Calculated properties

1. β-Si3N4, defect pair of silicon-site germanium and silicon-site carbon (GeSi–CSi), charge -1, C1 symmetry, local vibrational mode: the only one found about its light atoms, mostly of atoms other than the defect's C, in a phonon gap: RPBE at r2SCAN's lattice (remark: its lab check passed, but had no case like this; the defect has a further local mode, which wasn't calculated) harmonic wavenumber 806 cm⁻¹
2. Co(0001), with a full layer of H in fcc hollows, band of the up-and-down vibration of H bonded to three Co (mixed with the in-plane vibration of H bonded to three Co; 16 modes per cell), 0.8 nm² cell: GGA-PBEsol (remark: such values missed their lab check in r2SCAN+rVV10) harmonic band position averaged over modes with intensities as weights 1220 cm⁻¹
3. α-cristobalite SiO2(101) slab bearing 4.9 single silanols (≡Si-OH) per square nanometer of surface, band of the bend of OH bonded to Ga and Si (one mode per cell) at the reacting site after the step O-H* + GaMe3 → O-GaMe2* + CH4, 1.6 nm² cell: r2SCAN+rVV10 (remark: such values missed their lab check in r2SCAN+rVV10; the product may have lower forms) harmonic wavenumber 1089 cm⁻¹, harmonic wavenumber after deuteration (H → D) 815 cm⁻¹
4. silicon (001) (clean, 2x1 reconstruction), band of the twist of SiH2 bonded to Ge and Si (mixed with the rock of SiH3 bonded to Si; one mode per cell) at the reacting site after the step Si2H6(g) → Si2H5* + H* (at neighbouring atoms of two dimers in one row (bare Si and bare Ge)), 2.4 nm² cell: r2SCAN+rVV10 (remark: the product may have lower forms) harmonic wavenumber 669 cm⁻¹, harmonic wavenumber after deuteration (H → D) 490 cm⁻¹
5. (OH + H)/Ge(100)-(2×1) with one pair on every dimer and all pairs oriented alike along the row, band of the wag of CH2 bonded to C and N (mixed with the umbrella of CH3 bonded to C; 3 modes per cell) at the reacting site after the step O-H* + Hf(NEtMe)4 → O-Hf(NEtMe)3* + HNEtMe, 1.3 nm² cell: r2SCAN+rVV10 (remark: the product may have lower forms) harmonic band position averaged over modes with intensities as weights 1370 cm⁻¹, harmonic wavenumber after deuteration (H → D) 1064 cm⁻¹
6. HfZrO4 (Pc), C on O's site next to interstitial H, polar orthorhombic phase, Hf and Zr in alternate (001) planes, charge +3, at a 3-fold site of O, C1 symmetry, local vibrational mode: the 5th highest of 5, an asymmetric O-C-O stretch: r2SCAN meta-GGA (remark: its lab check passed, but had no case like this; the structure may be metastable in r2SCAN) harmonic wavenumber 886 cm⁻¹, harmonic frequency with the defect's H replaced by D 868 cm⁻¹, ω_harm (¹²C → ¹³C at the defect's C) 865 cm⁻¹, harmonic vibrational frequency with ¹⁸O substituted for ¹⁶O at an O site 1.46 Å from the defect C atom 874 cm⁻¹
7. surface-hydroxylated α-Al2O3(0001) with bridge-bonded OH at an areal density of 15.3 nm⁻², band of the O-H stretch of hydrogen-bonded OH bonded to two Al (2 modes per cell) at the reacting site before the step O-H* + MoOCl4 → O-MoOCl3* + HCl, 1.4 nm² cell: rev-vdW-DF2 (remark: such values missed their lab check in r2SCAN+rVV10) harmonic band position averaged over modes with intensities as weights 3428 cm⁻¹
8. 4H-SiC (P63mc, no. 186), defect pair of an oxygen interstitial defect and silicon-site gallium (O(i)–Ga(Si)), 4H polytype, charge +1, Cs symmetry, local vibrational mode: the 3rd highest of 3, mainly a stretch of Si-O, in a phonon gap: HSE06 at r2SCAN's lattice (remark: its lab check passed, but had no case like this) harmonic wavenumber 701 cm⁻¹
9. gaseous SeF2⁺, doublet, cation of: selenium difluoride: ωB97X-D3(BJ) harmonic frequency ω_1 (of 3 modes, lowest first) 306 cm⁻¹, harmonic frequency ω_2 (of 3 modes, lowest first) 831 cm⁻¹, harmonic frequency ω_3 (of 3 modes, lowest first) 848 cm⁻¹
10. monoclinic HfO2 (P21/c), interstitial B, charge +3, C1 symmetry, local vibrational mode: the highest of 3: HSE06 at r2SCAN's lattice (remark: its lab check passed, but had no case like this; the structure may be metastable in r2SCAN) harmonic wavenumber 1128 cm⁻¹
11. hydrogen-terminated diamond (111) surface with one H on each surface C, band of the umbrella of CH3 bonded to Si (mixed with the bend of CH bonded to three C; 2 modes per cell) at the reacting site after the step C-H* + SiMe3(NMe2) → C-SiMe3* + HNMe2, 0.9 nm² cell: GGA-PBEsol (remark: the product may have lower forms) harmonic band position averaged over modes with intensities as weights 1212 cm⁻¹
12. wurtzite AlN (P63mc), interstitial H next to interstitial N, charge 0, C1 symmetry, local vibrational mode: the 3rd highest of 4, mainly a stretch of N-N: RPBE at r2SCAN's lattice harmonic wavenumber 1090 cm⁻¹